[rev-vdW-DF2] a single Si adatom on bare β-Si3N4(0001) (remark: not checked against measurements; the adatom is metastable, as it's lower once it enters or rearranges the surface; the surface is metastable, as it has a lower form): adsorption energy from the free atom (negative if bound) = -4.830 eV
[ωB97M-V//PBE0-D3(BJ)] gas-phase reaction Si(CH3)3(N(C(CH3)(NCH(CH3)2))(CH(CH3)2)) → CH3CH(CH3)NC(CH3)NC(CH3)CH3 + SiH(CH3)3 (remark: not checked against measurements): reaction enthalpy at 298 K = 129.4 kJ/mol
[r²SCAN + one-dimensional multiphonon theory with HSE06 coupling] ZnO (zinc monoxide), Rh at the Zn position, spin magnetic moments of 1 and 2 μB in charge states +2 and +1, respectively (remark: such values missed their lab check badly, and real capture can be far faster): direct multiphonon capture cross-section at 300 K (hole capture at charge +1) = 1.3e-19 cm²
[r²SCAN] In-Zn-O in the amorphous phase (In:Zn at. ratio 1:3), O atom (bonded to 4 Zn; 2.98 Å from the defect) at an O vacancy holding two H (charge +2; as one H on metal and a hydroxyl; the missing O was bonded to 2 In and 2 Zn; nearest metals Zn at 1.8 Å, Zn at 2.3 Å, In at 2.5 Å, In at 2.6 Å and Zn at 2.8 Å) (remark: such values missed their lab check; a learned potential made the glass): quadrupole coupling C_Q of ¹⁷O = 2.35 MHz, field-gradient asymmetry η = 0.70
[r²SCAN-D4//ωB97X-D3(BJ)] gas-phase dissociative ionization e⁻ + Mo(O)MeCl → MoOCl + CH3⁺ + 2 e⁻ (remark: not checked against measurements): thermochemical threshold energy at 0 K = 12.82 eV
[r²SCAN] glassy In2O3, In atom (bonded to 5 O; 3.54 Å from the defect) at interstitial H (charge -1; as a hydroxyl; nearest metals In at 2.6 Å, In at 2.7 Å, In at 2.7 Å, In at 3.2 Å and In at 3.2 Å) (remark: not checked against measurements; a learned potential made the glass; it may ionize in a larger cell; metals trap two of the electrons, and in HSE06 such forms are almost never as stable as charge +1; includes a lasting rearrangement of the glass; without the cell's charged background, about 0.2 eV higher per unit of positive charge; with the core hole its sign may differ): initial-state In 1s binding-energy shift (relative to its element's mean in the defect-free film) = -0.19 eV, initial-state In 1s binding-energy shift (relative to the same atom without the defect) = 0.10 eV
[B3LYP-D4/C-PCM with no outer waters] aqueous [RuF(H2O)5]⁺, octahedral, singlet: O-H bond length of the most positive H = 0.971 Å, zero-point energy = 333.1 kJ/mol, coordination number of Ru = 6
[HSE06] Si3N4/Si(001) interface with a nearby nitrogen vacancy, at a depth of 3.7 Å in amorphous Si3N4 from interface 1, 3-fold coordinated by Si (remark: one site in one model; this method missed its lab check): transition level above valence band of amorphous Si3N4 (0/-1) = 2.17 eV, transition level below conduction band of amorphous Si3N4 (0/-1) = 2.27 eV
[ωB97M-V//ωB97X-D3(BJ)] gaseous CClBrI2, name: bromochlorodiiodomethane (remark: not checked against measurements): adiabatic ionization energy (the cation is rearranged) = 9.19 eV, vertical electron affinity = 1.02 eV, adiabatic electron affinity = 1.83 eV, anion vertical detachment energy = 2.80 eV
[optB88-vdW//rev-vdW-DF2] decomposition of adsorbed Al(CH3CH(CH2)CH3)3I to adsorbed Al(CH3CH(CH2)CH3)2I and adsorbed CH3CH(CH2)CH3 on Al3Sc(111) terminated by both Al and Sc (remark: this method puts whole depositions too far uphill; an adsorbate has partly split): reaction energy (each species adsorbed separately) = -0.48 eV
[r²SCAN with a full core hole] amorphous mixed oxide of indium, gallium and zinc in the atomic proportions 10:1:1, O atom (neighbours In at 2.04 Å (which has 5 O), In at 2.14 Å (6 O), In at 2.17 Å (6 O)), quenched sample #3, defects: none, rearranged to lower energy, broadening: 1 eV, energy calibration: measured ZnO peak (remark: such values missed their lab check; a learned potential made the glass): onset of the O K-edge absorption (where the cross-section reaches 0.25 Mb) = 531.46 eV, centroid of the O K-edge absorption (over 528 to 548 eV) = 538.26 eV, peak energy of the O K-edge absorption (1st of 3 peaks) = 533.4 eV, peak energy of the O K-edge absorption (2nd of 3 peaks) = 536.1 eV, peak energy of the O K-edge absorption (3rd of 3 peaks) = 538.4 eV
[scalar-relativistic r²SCAN] single gas-phase pair of neutral Zr and Lu atoms, lowest state found, impact parameter b = 0, vs. Ecm (remark: not checked against measurements): distance of closest approach (at 300 eV) = 0.930 Å, distance of closest approach (at 1000 eV) = 0.693 Å, distance of closest approach (at 3000 eV) = 0.513 Å
[RPBE on rescaled rev-vdW-DF2 geometries] Ru_Si in NiSi2(111) (Si termination, depth 3.0 Å), structural relaxation displaces ruthenium from the site (remark: the same calculation in rev-vdW-DF2 missed its lab check on pure metals): substitution energy (Ru taken from solid Ru, Si returned to solid Si) = 0.20 eV, segregation energy (from the like site 4.6 Å deep, negative if this site is favored) = 0.15 eV
[PBEsol on r²SCAN+rVV10 geometries] freestanding (111)-oriented monoclinic Hf0.5Zr0.5O2 (P21/c) thin film with a thickness of 5 cation layers, alternating Hf and Zr planes, 3 HCl adsorbed per 49 Å² cell on each surface (remark: not checked against measurements): surface energy (mean of both faces, relative to the crystal and free HCl at 0 K) = 0.0 J/m2, energy relative to the bulk monoclinic (P21/c) phase and free HCl at 0 K = 3.3 meV per cation, energy change from the bare film (per HCl taken up, negative if favorable) = -1.354 eV
[PBEsol ΔSCF on r²SCAN+rVV10 geometries] clean Cu(111) surface, N atom (bonded to 3 C; one of 2 alike) of intact adsorbed 1,3-dimethylimidazol-2-ylidene, coverage 1.14 × 10¹⁴ cm⁻² (remark: not checked against measurements; the hole is probably overscreened in this small cell): core-level N 1s binding-energy shift (relative to N bonded to 3 C in gaseous IMe, after adding the adsorbate-free surface's work function) = 0.00 eV
[r²SCAN+rVV10] individual In atom on a free-standing 1H-WSe2 membrane with a single-atom W vacancy, most stable binding configuration: height above the sheet's mid-plane = 0.00 Å, Bader charge of In = 1.20 e, Hirshfeld moment of In = 0.09 μB, net spin moment = 3 μB, shortest In-Se distance = 2.68 Å
[harmonic transition-state theory on r²SCAN+rVV10//rev-vdW-DF2] reaction Al(EtCp)Cl* → Al(EtCp)* + Cl* on Al-terminated RuAl(100) (remark: the same calculation in rev-vdW-DF2 missed its lab check on barriers; a lower minimum than the products' lies just after the saddle): log10 of the backward rate constant in s⁻¹ (300 °C, per site at unit coverages) = 12.4
[transition-state theory with Eckart tunneling on ωB97M-V//ωB97X-D3(BJ)] gas-phase reaction Hf(CH3O)3Cp + SiH3NHSiH3 → Hf(N(SiH3)2)(CH3O)2Cp + CH3OH, second reactant: a molecular model of an imide bridge; surface modeled: silicon nitride (remark: not checked against measurements): log10 of the rate constant in cm³ molecule⁻¹ s⁻¹ (100 °C, high-pressure limit) = -20.9, log10 of the rate constant in cm³ molecule⁻¹ s⁻¹ (200 °C, high-pressure limit) = -20.0, log10 of the rate constant in cm³ molecule⁻¹ s⁻¹ (300 °C, high-pressure limit) = -19.4, log10 of the rate constant in cm³ molecule⁻¹ s⁻¹ (400 °C, high-pressure limit) = -18.9
[r²SCAN] WSi2 (tungsten silicide) (I4/mmm, no. 139), Ta in solid solution, chemical-potential range limited by precipitation of the pure elements or by vacancies forming spontaneously, without other compounds as competing phases (remark: not checked against measurements; may not be converged with the cell's size; this route is in doubt): equilibrium activation energy of diffusion as an interstitial, from its most stable site (W-rich) = 10.28 eV, equilibrium activation energy of diffusion as an interstitial, from its most stable site (Si-rich) = 11.21 eV
[ωB97M-V//PBE0-D3(BJ)] gas-phase reaction Ti(NMe2)3(O2CH) → Ti(NMe2)3 + O2CH (remark: not checked against measurements): bond dissociation enthalpy at 298 K = 476.8 kJ/mol, Gibbs energy of reaction at 298 K and 1 bar = 422 kJ/mol, Gibbs energy of reaction at 500 K and 1 bar = 384 kJ/mol, Gibbs energy of reaction at 700 K and 1 bar = 347 kJ/mol
[ωB97M-V/SMD//B3LYP-D4 with no outer waters and a literature proton hydration energy] TaO(OH)3(H2O)2(aq) + H⁺ + NO3⁻ = Ta(NO3)(OH)4(H2O)(aq) + H2O, ligand, in any protonation state: nitrate (remark: not checked against measurements, and ωB97M-V/SMD's mean absolute error on binding constants is 8.1 log units): log10 of the equilibrium constant at 25 °C = 2.0, standard Gibbs energy of reaction at 25 °C = -11.5 kJ/mol
[HSE06] sapphire (aluminum(III) oxide), Mo at the Al position, lowest-energy structure taken separately for each charge (remark: the supercell may bias an open shell's anisotropy; not checked against measurements): slope of the formation energy with tensile biaxial strain in the (001) plane (charge 0) = -241 meV/%, slope of the formation energy with tensile strain under uniaxial stress along [100] (charge 0) = -85 meV/%
[r²SCAN-D4//ωB97X-D3(BJ)] gas-phase dissociative electron attachment e⁻ + Hf(NMe2)2 → Hf(NMe2) + NMe2⁻ (remark: not checked against measurements): thermochemical threshold energy at 0 K = 3.29 eV
[HSE06 on r²SCAN geometries] melt-quenched amorphous InGaZnO4 (quench rate 270 K/ps), O atom (bonded to 2 In and 2 Zn; 2.57 Å from the defect) at an O vacancy holding one H (charge -1; as H on metal; the missing O was bonded to 2 In, 1 Ga and 1 Zn; nearest metals Zn at 1.8 Å, In at 1.8 Å, Ga at 1.9 Å, In at 2.7 Å and Ga at 3.3 Å) (remark: such values missed their lab check; a learned potential made the glass; it may ionize in a larger cell; metals trap two of the electrons, and in HSE06 such forms are almost never as stable as charge +1; includes a lasting rearrangement of the glass): quadrupole coupling C_Q of ¹⁷O = 4.99 MHz
[RPBE] C segregated at the Σ3 (112)[1-10] symmetric tilt grain boundary in fcc Rh, Γ = 1/0.71 atoms/nm² (remark: only its sign in r2SCAN was checked against measurements): Rice-Wang change in the work of separation per solute atom (negative if embrittling) (solute at its most stable site on either fracture surface) = -0.67 eV
[rev-vdW-DF2] Ru_4/ML-MoSe2 (ML = monolayer), most stable configuration found, no reaction with the surface (remark: the same calculation in r2SCAN+rVV10 missed its lab check; rests on an intact structure that is metastable against reacting with the surface): energy to split into adsorbed clusters of 2 and 2 atoms = 4.20 eV
[r²SCAN-D4//ωB97X-D3(BJ)] gaseous Zr(OH), name: hydroxozirconium (remark: not checked against measurements): vertical ionization energy = 6.02 eV, adiabatic ionization energy = 6.00 eV, vertical electron affinity = 0.47 eV, adiabatic electron affinity = 0.61 eV, anion vertical detachment energy = 0.72 eV
[B2GP-PLYP-D3(BJ)//ωB97X-D3(BJ)] the gas-phase ion-pair formation e⁻ + As(SiMe3)Cl2 → As(SiMe3)Cl⁺ (rearranged) + Cl⁻ + e⁻ (remark: not checked against measurements): thermochemical threshold energy at 0 K = 7.45 eV
[RPBE] Al (aluminium) (Fm-3m, no. 225), vacancy-mediated jump of one Co solute atom into an adjacent vacant Al site, 2.83 Å hop along (0, 0.5, 0.5) in fractional coordinates (remark: not checked against measurements): energy barrier = 1.22 eV
[HSE06-D3(BJ)//r²SCAN+rVV10] otherwise hydrogen-terminated Si(001) 2x1 surface, reaction SiHCl3(g) → SiHCl2* + Cl* (dissociative adsorption) at the two atoms of one dimer (bare Si and bare Si), A = 2.36 nm² per surface cell (remark: r2SCAN+rVV10 missed its lab check on barriers): activation barrier (from the adsorbed state) = 0.14 eV, transition-state energy (relative to the separated reactants) = -0.39 eV, reverse barrier = 2.25 eV, overall barrier (largest rise from any state to a later one) = 0.14 eV
[HSE06 on r²SCAN+rVV10 geometries] wurtzite AlN with Zn on 8.33% of the cation sites and Si on 8.33% of the cation sites, (0001) film at -2% biaxial strain, one quasi-random Al40Zn4Si4N48 cell, lowest unconstrained path found for polarization reversal in 48 formula units (remark: not checked against measurements): switching barrier = 90.4 meV per formula unit
[rev-vdW-DF2] SiCl3I(ads) → SiCl3(ads) + I(ads) on TiSi2(111) (C54 phase, Si termination, Si precoverage 8.8 nm⁻²), in-plane cell area 1.36 nm² (remark: this method missed its lab check on clean surfaces' barriers): activation barrier from the adsorbed reactant = 0.40 eV, reverse activation barrier from the separately adsorbed products = 1.22 eV, energy of the transition state relative to the gas-phase reactant = -0.09 eV